PbSb$_2$Te$_4$ (space group I$\bar{4}$m2, #119) by DFT (PBEsol) → energy of formation -0.07 eV per atom
SrGeCrNbO$_6$ (space group F$\bar{4}$3m, #216), fixed SrSnCrNbO$_6$ cell by DFT (PBE) → largest spin moment on one atom 2.645 μB
La$_2$MnAlO$_6$ (lanthanum manganese aluminum oxide) (space group P4/mmm, #123) by MACE-MPA-0 (machine-learned potential) → lowest optical phonon at the zone centre (negative if imaginary) 49.19 cm⁻¹
Ge$_4$Se$_3$S (space group Pm$\bar{3}$m, #221) by BLYP (remark: doubtful: it includes the strain energy of another functional's geometry) → energy of formation -0.14 eV per atom
NaLiCu$_2$Se$_2$ (sodium lithium copper selenide) (space group P4mm, #99), -1.5% strain applied along the [001] axis by DFT (PBEsol) → lowest optical phonon at the zone centre (negative if imaginary) 62.56 cm⁻¹
MgZnO$_2$ (magnesium zinc oxide) (space group P$\bar{3}$m1, #164), +1.2% strain applied along the [11$\bar{2}$0] axis by DFT-LDA → mean electron mass 0.29 electron masses
WMoSe3Te, sheet, -1.5% uniaxial strain along a shortest lattice vector by HSE06@PBE (remark: doubtful) → ionization potential 5.37 eV
Sc$_2$CoHfGe$_3$ (scandium cobalt hafnium germanide) (space group Pnma, #62) by DFT (PBE) → lattice constant a 11.90 Å, lattice constant b 3.991 Å, lattice constant c 10.27 Å